With GGA-PBEsol, we obtain for Ta6Nb5Rh (Immm) a density ρ of 13.33 g cm⁻³, an energy relative to competing phases of 14 meV atom⁻¹ and a total DOS at the Fermi energy of 0.95 per eV per atom. With r²SCAN, we obtain for YPt2Au3 (P-62m, #189) a density ρ of 15.71 g cm⁻³, an energy relative to competing phases of 111 meV atom⁻¹, a cohesion energy of 4.83 eV per atom and a total DOS at the Fermi energy of 0.31 per eV per atom. With r²SCAN, we obtain for LaOS (Cmce, #64) a density ρ of 5.29 g cm⁻³, an energy relative to competing phases of -2 meV atom⁻¹ and a cohesion energy of 6.14 eV per atom. With GGA-PBEsol, we obtain for monocalcium aluminate (CaAl2O4) (P2_1/m, #11) a density ρ of 3.63 g cm⁻³ and an energy relative to competing phases of -23 meV atom⁻¹. In the lab, CaAl2O4 (monoclinic, P21/c) shows a density of 2.98 g/cm³ (298 K). With rev-vdW-DF2, we obtain for Sb4PTe7 (P-3m1) a density ρ of 6.30 g cm⁻³, an energy relative to competing phases of 74 meV atom⁻¹ and a total DOS at the Fermi energy of 0.48 per eV per atom. Calculations on Sc4Bi3Te (Pmm2, #25) with r2SCAN+rVV10 yield a density ρ of 7.23 g cm⁻³, an energy relative to competing phases of -6 meV atom⁻¹, a cohesion energy of 4.38 eV per atom and a total DOS at the Fermi energy of 0.41 per eV per atom. With r2SCAN+rVV10, we obtain for Ag2ZnBr2Cl2 (C2, #5) a density ρ of 4.69 g cm⁻³, an energy relative to competing phases of 58 meV atom⁻¹ and a cohesion energy of 2.75 eV per atom. With r2SCAN+rVV10, we obtain for ZnIn2TeS3 (P2/m, #10) a density ρ of 4.85 g cm⁻³, an energy relative to competing phases of 44 meV atom⁻¹ and a cohesion energy of 3.38 eV per atom. Calculations on CuZnW2O8 (P-1, #2) with r²SCAN yield a density ρ of 7.87 g cm⁻³, an energy relative to competing phases of 7 meV atom⁻¹ and a cohesion energy of 5.63 eV per atom. With r²SCAN, we obtain for rock-salt titanium nitride a density ρ of 5.42 g cm⁻³, an energy relative to competing phases of -66 meV atom⁻¹, a cohesion energy of 6.67 eV per atom and a total DOS at the Fermi energy of 0.41 per eV per atom. In experiments on it, the density is 5.44 g/cm³ (cubic, theoretical density) and the cohesive energy is 6.7 eV per atom (rock-salt). With r²SCAN, we obtain for A15 Ti3Ir (Pm-3n, #223) a density ρ of 8.90 g cm⁻³, an energy relative to competing phases of -29 meV atom⁻¹, a cohesion energy of 5.91 eV per atom and a total DOS at the Fermi energy of 0.94 per eV per atom. Calculations on strontium magnesium tungstate (Sr2MgWO6) (I4/m, #87) with r²SCAN yield a density ρ of 6.44 g cm⁻³, an energy relative to competing phases of -48 meV atom⁻¹ and a cohesion energy of 6.05 eV per atom.